When H interstitial in amorphous In-Sn-Zn-O (In:Sn:Zn = 1:1:1) (E_F = E_CBM, μ = ½E(H2)) is calculated with HSE06 (relaxed in HSE06) (remark: a learned potential made the glass; not checked against measurements), the σ(E_f) at the most stable site across samples, q = +1 is 0.14 eV and the standard deviation across samples of the formation energy at the most stable site in charge state -1 (hydride only for charge -1) is 0.26 eV.